MgZnSeS [R3m], Zn vacancy
functional: r²SCAN with HSE06 band edges
remark: further charges may be stable
unpaired electrons (charge +2): 0.00
unpaired electrons (charge -1): 1
unpaired electrons (charge -2): 0.00

Sr6Y2Ga4O15 [C2], Mg on the Ga site, Wyckoff site 4c, atomic coordinates 0.19, 0.07, 0.76
functional: r²SCAN with HSE06 band edges
unpaired electrons (charge +2): 1
unpaired electrons (charge +1): 0.00
unpaired electrons (charge 0): 1
unpaired electrons (charge -1): 0.00

Ba2ZnMoO6 [Fm-3m], Eu on the Ba site
functional: r²SCAN with HSE06 band edges
remark: further charges may be stable
unpaired electrons (charge +1): 6
unpaired electrons (charge 0): 7

CsTmZnSe3 [Cmcm], N on the Se site, Wyckoff site 4c, atomic coordinates 0, 0.95, 0.25
functional: r²SCAN+rVV10 with HSE06 band edges
remark: further charges may be stable
unpaired electrons (charge 0): 1
unpaired electrons (charge -1): 0.00

Cu2HgSiTeS3 [Cm], N on the S site, Wyck. 2a, frac. coords. 0.89 0 0.73
functional: r²SCAN with HSE06 band edges
remark: further charges may be stable
unpaired electrons (charge 0): 1
unpaired electrons (charge -1): 0.00

LiAlGe [F-43m], Ge vacancy
functional: r²SCAN with HSE06 band edges
remark: further charges may be stable
unpaired electrons (charge +1): 1

magnesium pyrovanadate [P-1], O self-interstitial
functional: r²SCAN with HSE06 band edges
unpaired electrons (charge +2): 2
unpaired electrons (charge +1): 1
unpaired electrons (charge 0): 0.00
unpaired electrons (charge -2): 0.00

rubidium niobate [P4mm], O vacancy, Wyckoff site 2c, atomic coordinates 0.5, 0, 0.6
functional: r²SCAN with HSE06 band edges
remark: further charges may be stable
unpaired electrons (charge +2): 0.00
unpaired electrons (charge +1): 1

AgSnO(PO4) [C2/c], Sb on Sn's site
functional: r²SCAN with HSE06 band edges
unpaired electrons (charge +1): 0.00
unpaired electrons (charge 0): 1
unpaired electrons (charge -1): 0.00

antifluorite Na2S [Fm-3m], Ni on Na's site
functional: r²SCAN with HSE06 band edges
unpaired electrons (charge +2): 3
unpaired electrons (charge +1): 2
unpaired electrons (charge 0): 1
unpaired electrons (charge -1): 0.00

Mg3TeSe2 [Cc], N on the Te site
functional: r²SCAN+rVV10 with HSE06 band edges
remark: further charges may be stable
unpaired electrons (charge 0): 1
unpaired electrons (charge -1): 0.00

ordered In0.5Al0.5N [I-42d], Mg on the Al site
functional: r²SCAN with HSE06 band edges
unpaired electrons (charge +2): 1
unpaired electrons (charge +1): 0.00
unpaired electrons (charge 0): 1
unpaired electrons (charge -1): 0.00

beta-GaAlO3, Cr on the Ga site
functional: r²SCAN with HSE06 band edges
unpaired electrons (charge +3): 0.00
unpaired electrons (charge +2): 1
unpaired electrons (charge +1): 2
unpaired electrons (charge 0): 3
unpaired electrons (charge -1): 4

scandium vanadate [Cmcm], Sc vacancy
functional: r²SCAN with HSE06 band edges
remark: further charges may be stable
unpaired electrons (charge +2): 1
unpaired electrons (charge +1): 0.00
unpaired electrons (charge -1): 0.00
unpaired electrons (charge -2): 1
unpaired electrons (charge -3): 0.00

Mg2CdO3 [P-3m1], O vacancy, site 2d at 1/3 2/3 0.81
functional: r²SCAN with HSE06 band edges
remark: further charges may be stable
unpaired electrons (charge +2): 0.00
unpaired electrons (charge +1): 1
unpaired electrons (charge 0): 0.00

ordered Mg0.8Zn0.2Se [R3m], Mg vacancy, Wyck. 3a, frac. coords. 0 0 0.4
functional: r²SCAN+rVV10 with HSE06 band edges
unpaired electrons (charge -1): 1
unpaired electrons (charge -2): 0.00